DFT results

* pristine Mo(110) against hydroxylated m-ZrO2(-111) carrying 4.5 μ-OH per nm², initial uptake of MoO2Cl2 after the inhibitor butanal (100 Pa; a layer with a one-molecule gap in each cell wherever it stays), precursor at 10 Pa: transition-state theory on optB88-vdW//r²SCAN+rVV10 (no better than guessing on published processes) (remark: r2SCAN+rVV10 missed its lab check on sticking probabilities; first steps on ideal surfaces, not a film's selectivity; this approach missed its lab check on selectivity; uptake on Mo(110) is rough; uptake on ZrO2 is rough) log10 of the uptake rate on Mo(110) over that on ZrO2 (250 °C) 0.0, log10 of the uptake rate on Mo(110) over that on ZrO2 (400 °C) 0.0, log10 of the uptake rate on Mo(110) over that on ZrO2 (550 °C) -0.4